At the r²SCAN+rVV10 level, SiTeSe (I2$_1$2$_1$2$_1$) shows a density of 4.41 g/cm3, an E$_{hull}$ (compound itself excluded from the hull) of 18 meV per atom and a cohesive energy (E$_{coh}$) of 3.62 eV/atom. According to r2SCAN, PbV$_2$O$_6$ (P-3) has a density of 5.81 g/cm3, an E$_{hull}$ (compound itself excluded from the hull) of 5 meV per atom and a cohesive energy (E$_{coh}$) of 5.54 eV/atom. When PbV2O6 (Pnma) is measured, the density is 5.88 g/cm³. According to r2SCAN, Li$_3$ScBr$_6$ (C2/m) has a density of 3.61 g/cm3, an E$_{hull}$ (compound itself excluded from the hull) of 8 meV per atom and a cohesive energy (E$_{coh}$) of 3.50 eV/atom. According to r2SCAN, FrUTaO6 (Imma) (no spin) has a density of 7.74 g/cm3. According to r2SCAN, MoRu (Pmma) has a density of 11.24 g/cm3, an E$_{hull}$ (compound itself excluded from the hull) of 114 meV per atom, a cohesive energy (E$_{coh}$) of 5.88 eV/atom and a density of states at the Fermi energy of 1.12 per eV per atom. According to r²SCAN+rVV10, RaCuP (P6$_3$/mmc) has a density of 7.28 g/cm3, a cohesive energy (E$_{coh}$) of 3.87 eV/atom and a density of states at the Fermi energy of 0.05 per eV per atom. At the r2SCAN level, Li$_2$AuP (F-43m) shows a density of 7.13 g/cm3, an E$_{hull}$ (compound itself excluded from the hull) of 106 meV per atom and a density of states at the Fermi energy of 0.02 per eV per atom. At the r2SCAN level, SnF$_2$ (Fm-3m) shows a density of 5.27 g/cm3 and a cohesive energy (E$_{coh}$) of 3.93 eV/atom. In experiments on SnF2 (C2/c), the cohesive energy is 3.81 eV per atom (heats of formation). In experiments on SnF2 (monoclinic, C2/c), the density is 4.87 g/cm³ (293 K).